Computed values

Compound  Symmetry  Case  Theory  True tensile stress σ at ε = 10% [GPa]  True tensile stress σ at ε = 12.5% [GPa]
Ru  P63/mmc  ordered substitutional alloy with Co occupying 1/16 of the Ru sites, charge-neutral Ru15Co cell with P-6m2 symmetry, under [0001] uniaxial tensile stress, remaining stresses zero  r2SCAN meta-GGA  35.7  34.6